DFT results

When N2H4 adsorbed on bare TiN(100) (coverage 0.86 per nm², intact) is calculated with rev-vdW-DF2 (remark: the program warned about an electronic state), the shortest interfacial N-Ti bond, adsorbate N to substrate Ti is 2.43 Å. When HNEtMe adsorbed on bare C54-TiSi2(001) (molecular adsorbate, areal density 0.64 nm⁻²) is calculated with rev-vdW-DF2 (remark: the thin slab distorts; the surface is metastable, as it has a lower form), the shortest interfacial N-Ti bond, adsorbate N to substrate Ti is 2.32 Å. We ran r²SCAN+rVV10 on NH2 adsorbed on fluorinated rutile TiO2(110), with 5.2 terminal F and 5.2 bridging F per nm² (coverage 0.87 per nm², intact) (remark: the surface is metastable, as it has a lower form) and found that its shortest interfacial N-Ti bond, adsorbate N to substrate Ti is 2.19 Å, its shortest H···F hydrogen-bond distance (adsorbate N-H donor) is 1.89 Å and its maximum adsorption-induced N–H bond length change is -0.007 Å.